DFT results

Formula, Symmetry, Method, Remark, Result
triclinic ScPSe2S2, P-1, r2SCAN+rVV10, -, average QTAIM atomic volume of Sc 10.8 Å3; average QTAIM atomic volume of P 12.0 Å3; average QTAIM atomic volume of Se 29.8 Å3; average QTAIM atomic volume of S 30.0 Å3
hexagonal intermetallic La3Ni2IrZn3, P-62m, r2SCAN meta-GGA, -, ρλ along the worst axis 20.9 ×10⁻¹⁶ Ω m²
cubic intermetallic HfNiCuZn, F-43m, r2SCAN meta-GGA, -, mean atomic volume 14.0 Å^3/atom
hexagonal intermetallic Y3Mg3Ir2Ga, P-62m, r2SCAN meta-GGA, -, D(E_F) with spin-orbit interaction 0.50 per eV per atom
tetragonal strontium lead molybdenum oxide SrPbMo2O8, I-4m2, r2SCAN meta-GGA, -, nearest-neighbour bond length d(Mo–O) 1.77 Å; nearest-neighbour bond length d(Sr–O) 2.53 Å; nearest-neighbour bond length d(Pb–O) 2.54 Å
Mg3Rh13, Amm2, r2SCAN meta-GGA, -, magnetic polarization J 0.23 T; spin polarization at E_F 0.0 %
orthorhombic Na2UO4 (sodium monouranate), Pbam, r2SCAN meta-GGA, -, 44 component of the elastic stiffness tensor in Voigt notation 47.6 GPa; 55 component of the elastic stiffness tensor in Voigt notation 21.5 GPa; 66 component of the elastic stiffness tensor in Voigt notation 30.0 GPa
ScPd2Ga2, Pmmn, r2SCAN meta-GGA, -, per-atom electron population of the occupied Sc(3d) states 1.7; centre of gravity of the occupied Sc 3d states with respect to the Fermi energy -2.02 eV; per-atom electron population of the occupied Pd(4d) states 9.3; centre of gravity of the occupied Pd 4d states with respect to the Fermi energy -3.53 eV; per-atom electron population of the occupied Ga(4s) states 1.2; centre of gravity of the occupied Ga 4s states with respect to the Fermi energy -6.74 eV
monoclinic Sr2MnCmO6, P2_1/c, r2SCAN+U, -, heat of formation -2.80 eV/atom
monoclinic intermetallic TiTa2Nb3, C2/m, r2SCAN meta-GGA, -, reflectance dip wavelength 560 nm; R at the reflectance dip 46 %
tetragonal cesium samarium selenide CsSmSe4, P4/nbm, r2SCAN+rVV10, 4f levels left out, theoretical band gap 0.81 eV
triclinic C15H11Cl2NO2, P-1, HSE06 hybrid DFT, -, theoretical band gap 3.17 eV